Within HSE06-D3(BJ)//r2SCAN+rVV10, the reaction Sn(PMe3)2* + 4 F* → Sn vacancy + SnF4(PMe3)2(g) at a top Sn atom (originally bonded to 6 F) on (001)-oriented SnF₄ surface (1.65 nm² cell) (remark: not checked against measurements; a state may be metastable) is found to have an energy change on desorption of the etch product of 3.75 eV.
Within ωB97M-V//r2SCAN+rVV10, the reaction Mg(N2H4)* + 2 Cl* → Mg vacancy + MgCl2(N2H4)(g) at a top Mg atom (originally bonded to 5 Cl) on MgCl2(10-14) (1.56 nm² cell) (remark: not checked against measurements) is found to have an energy change on desorption of the etch product of 3.23 eV.